formula & case & theory & remark & result \\
\hline
h-boron nitride & N on the B site complexed with a Be-on-B substitution, experimental lattice constants, q = +1 & DFT (r2SCAN) & such values missed their lab check, which had only other elements & initial-state B 1s core-level binding-energy shift relative to the perfect crystal (single atom 2.2 Å from the defect center, lower value of the 2 inequivalent sites at that distance) 1.26 eV; initial-state ΔE$_B$(B 1s) w.r.t. perfect crystal (one atom at r = 2.2 Å from defect center, higher-valued of 2 site types at this r) 1.82 eV; initial-state B 1s core-level binding-energy shift relative to the perfect crystal (single atom 3.3 Å from the defect center, lower value of the 2 inequivalent sites at that distance) 0.23 eV; initial-state ΔE$_B$(B 1s) w.r.t. perfect crystal (avg. of 2 atoms at r = 3.3 Å from defect center, higher-valued of 2 site types at this r) 1.92 eV; ΔE$_B$(B 1s) w.r.t. perfect bulk (initial-state approx., 1 atom, 3.4 Å from defect center) 0.27 eV; initial-state B 1s core-level binding-energy shift relative to the perfect crystal (single atom 3.8 Å from the defect center, lower value of the 2 inequivalent sites at that distance) 0.05 eV \\
zinc-blende boron monoarsenide & As vacancy complexed with a Be-on-B substitution, charge state 0 & DFT (r2SCAN) & such values missed their lab check, which had only other elements; one k-point can split like atoms by about 0.3 eV & B 1s ΔBE (initial state, defective minus perfect crystal, 3-atom average at 2.6 Å from the defect center) 0.55 eV; B 1s ΔBE (initial state, defective minus perfect crystal, 2-atom average at 3.6 Å from the defect center) -0.19 eV \\